Calculated properties

crystal	space group	theory	result
Tl2Pt3SeS3	Cm, No. 8	r2SCAN+rVV10	magnetic moment 0.00 μ_B/atom
GeB2O3F2	C2/m, No. 12	r2SCAN+D4	magnetic moment 0.00 μ_B/atom
PdPtBr4	R3m, No. 160	HSE06+D3	V/N 25.9 A^3/atom
RbPbI3	Pnma	HSE06	calculated lowest direct bandgap 3.19 eV